Calculated properties

Calculations on Ca₃Si₂P₄ [P2₁/c, No. 14] with AMSET without the carriers' screening of phonons (r2SCAN's bands fitted to HSE06's, with spin-orbit coupling) yield a hole mobility at 600 K (AMSET) of 18 cm2/V·s, a p-type PF_max (AMSET, 600 K) of 4.4 μW/(cm K²), a thermoelectric power from AMSET for 10¹⁹ holes/cm³ at 600 K of 327 μV K⁻¹, a peak p-type ZT at 600 K with an assumed lattice thermal conductivity of 0.23, an AMSET hole mobility along the second-best axis at 600 K of 18 cm2/V·s and a hole POP scattering rate at 600 K (undoped crystal) of 127.1 per ps.
Calculations on GaZnLuO₄ [P2/m, No. 10] (temperature: 600, bands: hse06, carriers: holes, doping: 19) with AMSET without the carriers' screening of phonons (r2SCAN's bands fitted to HSE06's, with spin-orbit coupling) yield a hole mobility at 600 K (AMSET) of 1 cm2/V·s, an AMSET hole mobility along the second-best axis at 600 K of 1 cm2/V·s, a ratio of POP to total scattering rate for holes in the pristine crystal at T = 600 K of 98 %, a hole POP scattering rate at 600 K (undoped crystal) of 665.8 per ps, a hole drift mobility μ computed using AMSET at a carrier density of 10¹⁹ cm⁻³ and 600 K of 1 cm2/V·s and an electrical conductivity σ computed with AMSET for 10¹⁹ cm⁻³ hole doping at 600 K of 1 S/cm.
Calculations on stannite InZn₂CuS₄ [I-42m, No. 121] with AMSET without the carriers' screening of phonons (r2SCAN's bands fitted to HSE06's, with spin-orbit coupling) yield a hole mobility at 600 K (AMSET) of 12 cm2/V·s, a p-type PF_max (AMSET, 600 K) of 17.6 μW/(cm K²), a thermoelectric power from AMSET for 10¹⁹ holes/cm³ at 600 K of 484 μV K⁻¹, a peak p-type ZT at 600 K with an assumed lattice thermal conductivity of 0.65, an AMSET hole mobility along the second-best axis at 600 K of 12 cm2/V·s and a hole POP scattering rate at 600 K (undoped crystal) of 155.2 per ps.
Calculations on Tl₃NaTe₂ [C2/m, No. 12] with AMSET without the carriers' screening of phonons (r2SCAN's bands fitted to HSE06's, with spin-orbit coupling) yield a hole mobility at 600 K (AMSET) of 18 cm2/V·s, a p-type PF_max (AMSET, 600 K) of 5.1 μW/(cm K²), a thermoelectric power from AMSET for 10¹⁹ holes/cm³ at 600 K of 334 μV K⁻¹, a peak p-type ZT at 600 K with an assumed lattice thermal conductivity of 0.27, an AMSET hole mobility along the second-best axis at 600 K of 13 cm2/V·s and a hole POP scattering rate at 600 K (undoped crystal) of 198.2 per ps.